Computed values

Formula  Symmetry  Case  Functional  Remark  Vertical defect-to-conduction-band transition energy, initial charge -6 [eV]  Vertical luminescence energy for valence-band hole capture, initial defect charge -6 [eV]
HfO2  Pca21, No. 29  tungsten incorporated on the hafnium sublattice, spin state with total moment 1 μB for defect charge -5 and 0 μB for defect charge -6  HISS  one charge is never the lowest (negative U); the same atoms are lower as another defect; an unsure charge correction; such values missed their lab check  1.56  5.41